DFT results

NiAu (R-3m), on the lattice of PtAu by DFT (LDA) -> magnetic moment per atom 0.25 μ_B/atom
Tl₂FeFCl₃ (Immm) by HISS (remark: not the ground state) -> magnetic moment per atom 0.57 μ_B/atom
CaFeIrGe₂ (I-4m2) by vdW-DF2 -> magnetic moment per atom 0.31 μ_B/atom
AlB2-type chromium diboride by TM -> magnetic moment per atom 0.50 μ_B/atom
Nb3Mn5Co3Zn (P3m1), +1.5% uniaxial strain along [0001] by BLYP -> magnetic moment per atom 0.10 μ_B/atom
VCu₃ (P6₃/mmc) by BLYP+SOC (remark: not the ground state) -> magnetic moment per atom 0.45 μ_B/atom
V₂Ni₃ (Cmcm) by PBEsol+SOC -> magnetic moment per atom 0.28 μ_B/atom
MnBPb (P21/m) by PBEsol+SOC -> magnetic moment per atom 1.04 μ_B/atom